DFT results

r²SCAN gives ScTi8O6 (P2/m) a volume per atom of 12.3 Å3/atom.
DD-RSH-CAM with spin-orbit coupling gives LiAg2SbS4 (Pmn21) a calculated E_gap of 2.26 eV.
r²SCAN gives a (210)-oriented surface of B20-type MnGe an E_surf of 1.00 J m-2.
r²SCAN predicts that LiHgBO3 (C2/c) has a calculated E_gap of 1.86 eV.
r²SCAN gives CoIr2 (P-6m2) a shear modulus of 153 GPa and a Young modulus of 394 GPa.
r²SCAN gives Ti3Fe4Si (Im-3m) a bulk modulus of 224 GPa.
r²SCAN predicts that La2Bi9SnO2Se7 (Cm) has a magnetic moment per atom of 0.00 μ_B/atom.
When LaGe2 (α-ThSi2 type, I41/amd) is measured, the density is 7.059 g/cm³ (pycnometric). r²SCAN predicts that LaGe2 (Cmcm) has a mass density of 6.30 g/cm³, an energy relative to the most stable decomposition products of 116 meV atom⁻¹, an E_coh per atom of 4.54 eV per atom and a total DOS at the Fermi energy of 0.50 per eV per atom.